Computed values

the aqueous cleavage of the Si-O bond of SiF3-OSi(OH)3 (a cluster model of SiO2) by water (helped by F⁻), 3 further explicit waters, etchant at 1 mol/L, associative path | ωB97M-V/SMD//B3LYP-D4 (remark: this method missed its lab check) | electronic energy of the third intermediate relative to the separated reactants (adduct) -72.0 kJ/mol | electronic energy of the fourth transition state relative to the separated reactants (Si-O breaks) -70.0 kJ/mol
the aqueous cleavage of the Ti-O bond of Ti(OH)3-OTi(OH)3 (a cluster model of TiO2) by H3PO4, 1 further explicit water, etchant at 1 mol/L, a path on which the metal first binds the new group | ωB97M-V/SMD//B3LYP-D4 (remark: this method missed its lab check; includes the metal's uptake of water; the metal may hold too few waters; forms with a further bridge, which can be much lower, were left out) | electronic energy of the third intermediate relative to the separated reactants (with the bond whole and a new group other than water on the metal) -96.0 kJ/mol | electronic energy of the fourth transition state relative to the separated reactants (Ti-O breaks) -84.7 kJ/mol | electronic energy of the product complex relative to the separated reactants -60.2 kJ/mol